Simulation summary

* monoclinic Cs2BaPbCl6 (space group P21/c): r²SCAN+rVV10 modulus of elasticity in shear 6 GPa, Young's modulus E 17 GPa
* rhombohedral Ti5B4C3 (space group R-3m): r²SCAN formation energy -1.0 eV/atom